Simulation summary

1. a-In-Ga-O (cation ratio In:Ga = 1:5), O atom (bonded to 3 Ga; 2.86 Å from the defect) at interstitial H (charge -1; as H on metal; nearest metals Ga at 1.5 Å, Ga at 2.7 Å, Ga at 2.8 Å, Ga at 2.9 Å and Ga at 3.1 Å): LAK on r2SCAN geometries (remark: such values missed their lab check; a learned potential made the glass; usually not the lowest form at this charge) quadrupole coupling C_Q of ¹⁷O 5.22 MHz
2. m-zirconia, complex of a Ta-on-Zr substitution and a vacancy on the O sublattice, charge 0, spin 1/2, on the O site with 4 Zr at a mean 2.21 Å, about C1 symmetry, nucleus: Zr with 7 O at 2.05 to 2.27 Å, 3.42 Å from the atom with the most spin: HSE06 (remark: hardly checked against measurements for such a metal; the isotropic part is numerically unsure by about 3 MHz; the isotropic part lacks core polarization) principal ⁹¹Zr hyperfine value (smallest in size) -7.28 MHz, principal ⁹¹Zr hyperfine value (middle in size) -8.14 MHz, principal ⁹¹Zr hyperfine value (largest in size) -8.77 MHz